Computed values

compound	symmetry	system	method	E_surf with the bulk solid and H₂ molecules as reference states [J/m2]
SiSn	F-43m	(110) surface, 10.7 Å film, hydrogen-capped	SevenNet-l3i5 (machine-learned potential)	0.538
wurtzite Si₀.₅Ge₀.₅(101̄0)	-	H-passivated thin film, t = 6.8 Å	PET-OMat-S (machine-learned potential)	0.141